First-principles data

Ta₃SnS₆ (tantalum tin sulfide) (P6₃/mcm, no. 193), neutral point defect Ta_{Sn}, 40-atom supercell, referenced to the pure elements by PET-OMat-S (machine-learned potential) → defect formation energy -0.32 eV